ordered InSbS1.5Te1.5 in #160, phosphorus at the sulfur position (site 3 of 3), 1 out of 12 | rVV10 | substitutional energy: 1.63 eV
Al2 Co6 Fe3 In1 in #71 | DFT (PBEsol) | magnetic moment: 1.25 μ_B/atom
TiSi2-type RuAl2, osmium at the ruthenium position, 1 out of 8 | SevenNet-l3i5 (machine-learned potential) | substitutional energy: 0.30 eV
ordered Ge6.5Si0.5C in #1, antimony at the germanium position (site 2 of 13), 1 out of 26 | r2SCAN+rVV10 | calculated energy separation between the highest filled and lowest empty states: 0.000 eV
Cs1 I6 Ta1 in #15, neutral tantalum vacancy, calculated in a cell of 32 atoms | r2SCAN meta-GGA (remark: doubtful: the cell, or its vacuum, may be too small for this result) | mean radial displacement of the defect's first coordination shell (positive outward): 0.215 Å | maximum change in position of a host atom: 1.708 Å
Cd2TaNbO7 in Cm | r2SCAN meta-GGA | density: 5.933 g/cm3 | average nearest-neighbor distance: 1.930 Å | lattice parameter along the a axis: 6.788 Å | b: 9.371 Å | c-axis length: 5.467 Å | angle β between the conventional lattice vectors a and c: 100.6 degrees
Sc4O5 in I4/m, (001) surface, 6.5 Å film | r2SCAN meta-GGA | near-Fermi-level density of states (DOS, window half-width ≈ 0.2 eV): 0.370 states/eV per atom
Rb1 S1 Tl1 in #12, (1 1 0) slab, 16.8 Å slab | HSE06 hybrid DFT | E_vac − E_CBM: 2.02 eV
Al1 As1 Zr4 in #124, (1 0 1) slab, 4.2 Å slab | DFT (PBEsol) | E_vac − E_F: 3.88 eV
KCoCl3, (10-10) film, about 12 Å thick (on the ordered crystal's own axes), with Rb for the outermost K | r2SCAN meta-GGA | valence band maximum below the vacuum level: 5.09 eV
Nb1 P1 Sc1 in #62 | r2SCAN meta-GGA | average volume per atom: 17.1 Å³ per atom
TiV2WN2 in Imm2, (100) surface, 5.9 Å film | HSE12 | near-Fermi-level density of states (DOS, window half-width ≈ 0.2 eV): 0.388 states/eV per atom
Cr1 N3 U2 in #71, (0 1 0) slab, 3.7 Å slab | r2SCAN meta-GGA | near-Fermi-level density of states (DOS, window half-width ≈ 0.2 eV): 0.549 states/eV per atom | spin polarization around the Fermi energy: 92.01 % | maximum local spin moment: 3.270 Bohr magnetons
Ag1 Au1 Ba2 Sb2 in #187, neutral gold vacancy, relative to the pure elements, supercell of 24 atoms | AM05 (remark: doubtful: it includes the strain energy of another functional's geometry) | ΔE_f: 0.86 eV
ordered PtS0.2Se1.6Te0.2 in #156 | SCAN+rVV10 | near-Fermi-level density of states (DOS, window half-width ≈ 0.4 eV): 0.237 states/eV per atom
ordered KNaZn1.5Cd0.5BiSb in #8 | DFT (PBEsol) | ΔH_mix relative to KNaCd2BiSb (P3m1) and KNaZn2BiSb (P3m1): 8.113 meV atom⁻¹